Calculated properties

LiInCr4S8 (F-43m) | derived from Berry phases for the Born charges (r²SCAN) | mean Born charge of In: 3.04 e